First-principles data

| crystal | space group | case | theory | remark | result |
|---|---|---|---|---|---|
| tetragonal BaCu2GaSe4 | I-42m | neutral Ga on the Cu site (Ga(Cu)), 32-atom simulation cell | DFT-PBEsol | - | DOS near E_F (about ±0.4 eV) 0.247 states/eV per atom |
| BaGe2Mg2 | - | (100) surface slab, ≈9 Å thick, Mg → Cd substitution at the outermost Mg sites | DFT-PBEsol | - | DOS near E_F (about ±0.2 eV) 0.369 states/eV per atom |
| NbSeI3 | C2/c | P substituting for Se, 1 in 8 | rVV10 | doubtful: it relaxed to a cell whose proportions differ from the given one's by over 8% | cell spin magnetic moment 1 μ_B; maximum site-projected spin moment 0.299 μ_B |
| WRhPtNi | I-4m2 | (100) surface, 5.7 Å film | rev-vdW-DF2 | - | DOS near E_F (about ±0.2 eV) 1.180 states/eV per atom |
| tetragonal CdHgNa4Se8Sn2 | P-42m | - | DFT-PBEsol | - | hole effective mass m_h* harmonically averaged over directions 0.652 m_0; energy of mixing ΔE_mix (reference states: Na2HgSnSe4 and Na2CdSnSe4, both in space group I-42m) 0.049 meV per atom |
| monoclinic wolframite-type CuWO4 | P2/c | Zn substituting for W, 1 in 4 | DFT-r2SCAN | not the ground state; doubtful: two programs disagree under PBEsol | substitutional energy 8.6 eV |
| monoclinic K2Sn3Te5 | C2/m | (100) surface, d_slab = 13.6 Å | DFT-r2SCAN | - | electron affinity 3.5 eV |
| orthorhombic GeMgSr | Pnma | (001) surface, d_slab = 8.5 Å | DFT-PBEsol | - | E_vac − E_VBM 2.3 eV |